When GaTaO4 in C2, monoclinic is calculated with DFT-LDA, the effective mass of electrons is 0.78 m_e. We ran DFT (PBEsol) on HfSi2N4 in R3m, rhombohedral (-3% biaxial strain in the (11-20) plane) and found that its effective mass of electrons is 0.47 m_e. We ran r2SCAN+D3(BJ) on ordered Ge1.5Si1.5N4 in Cc, monoclinic (at 10 GPa) and found that its effective mass of electrons is 0.42 m_e. When Ca5As3H in P63/mcm, hexagonal is calculated with DFT (PBEsol), the effective mass of electrons is 0.91 m_e. We ran DFT (PBE) on ordered In0.2Al0.8P0.6As0.4 in R3m, rhombohedral (+2.4% biaxial strain in the (0001) plane) (remark: doubtful) and found that its effective mass of electrons is 0.14 m_e. We ran DFT (PBEsol) on Cd3ZnTe4 in Cm (+3% biaxial strain in the (001) plane) and found that its effective mass of electrons is 0.06 m_e. We ran DFT-LDA on Ti3SnC4 in P-43m, cubic and found that its effective mass of electrons is 0.88 m_e. We ran optB88-vdW on MgLa2P2Te in P-6m2, hexagonal and found that its effective mass of electrons is 0.78 m_e. When SiC in P63/mmc, hexagonal is calculated with GFN1-xTB (tight binding), the effective mass of electrons is 0.61 m_e. Experimentally, SiC (α, wurtzite, P63mc) has an electron mass of 0.6 m_e. We ran DFT (PBE) on Ba3Zr2SnO9 in Cmmm, orthorhombic (remark: doubtful) and found that its effective mass of electrons is 0.66 m_e. When MgLa2O4 in I4/mmm, tetragonal (+1.6% biaxial strain in the (001) plane) is calculated with DFT (PBE), the effective mass of electrons is 0.66 m_e. When defect pyrochlore AgTaO3 (+2.4% biaxial strain in the (110) plane, other dimensions held) is calculated with DFT (r2SCAN), the effective mass of electrons is 0.44 m_e. We ran PBE+D3 on Si3CO8 in C2 (-0.75% biaxial strain in the (001) plane) and found that its effective mass of electrons is 0.63 m_e. We ran PW91 on B1 PbS (+1.6% uniaxial strain along [001]) and found that its effective mass of electrons is 0.16 m_e. When unstrained PbS (Fm-3m) is measured, the electron mass is 0.1 m_e. We ran DFT-LDA on Sc2InGa2N5 in R-3m and found that its effective mass of electrons is 0.35 m_e. When ordered Sn0.375Si0.625 in Pm, monoclinic is calculated with DFT (PBEsol) (remark: doubtful: the gap is so narrow that the bands may be inverted), the effective mass of electrons is 0.18 m_e. We ran DFT (PBE) on Zn2TiGeO6 in R3, rhombohedral and found that its effective mass of electrons is 0.91 m_e. We ran DFT (PBE) on MnZrO3 in R-3, rhombohedral (remark: doubtful) and found that its effective mass of electrons is 2.40 m_e. When Sr3PbF8 in Pm-3m is calculated with DFT (PBE), the effective mass of electrons is 1.09 m_e. When Ga2B2N3As in Pmm2 is calculated with DFT (PBE), the effective mass of electrons is 0.54 m_e. When CsRbAgSbCl6 in F-43m, cubic is calculated with DFT (r2SCAN), the effective mass of electrons is 0.36 m_e. When BaSrHf2O6 in Fm-3m is calculated with WC, the effective mass of electrons is 0.45 m_e. We ran SCAN on CdSc2S4 in I-4, tetragonal and found that its effective mass of electrons is 1.38 m_e. We ran DFT (r2SCAN) on Ba2LaTaO6 in R-3, rhombohedral (+4.5% biaxial strain in the (0001) plane) and found that its effective mass of electrons is 0.72 m_e. When NaYGe2O6 in P4/mmm, tetragonal is calculated with DFT (PBEsol), the effective mass of electrons is 0.22 m_e. We ran DFT-LDA on HfGeO4 in P4/nbm, tetragonal (remark: doubtful) and found that its effective mass of electrons is 0.54 m_e. When LuScSi2O7 in C2, monoclinic (+0.8% biaxial strain in the (010) plane) is calculated with DFT (PBE), the effective mass of electrons is 2.47 m_e. We ran DFT (PBE) on wurtzite MgTe in P63mc and found that its effective mass of electrons is 0.17 m_e. When ordered Sn0.5Si0.5O2 in C2, monoclinic is calculated with DFT (PBEsol), the effective mass of electrons is 0.64 m_e. We ran DFT-LDA on RbK5Cl6 in C2/m (+2.25% biaxial strain in the (100) plane) and found that its effective mass of electrons is 0.43 m_e. We ran DFT (PBE) on GeSi2O6 in C2, monoclinic (+1% biaxial strain in the (001) plane) and found that its effective mass of electrons is 0.56 m_e. We ran DFT (PBEsol) on ordered ScIn0.5Ga0.5O3 in R3, rhombohedral (+1% biaxial strain in the (0001) plane) and found that its effective mass of electrons is 0.42 m_e.